Simulation summary

Task: estimate the LDA on r2SCAN+rVV10 geometries result for a t-HfO2 (112) slab in vacuum (P42/nmc, 8 cation layers) (planes indexed in a 3.6 × 3.6 × 5.2 Å lattice, strained by +3% along both in-plane axes, bare surfaces) (remark: not checked against measurements).
Answer: bulk energy difference ΔE (equally strained parent crystal minus unstrained monoclinic P21/c) 187.4 meV per cation

Task: estimate the r2SCAN+rVV10 result for a Pca2_1 ZrO2 (110) slab in vacuum (8 cation layers) (polar c axis, -3% in-plane biaxial strain, unpassivated) (remark: not checked against measurements).
Answer: bulk energy difference ΔE (equally strained parent crystal minus unstrained monoclinic P21/c) 117.8 meV per cation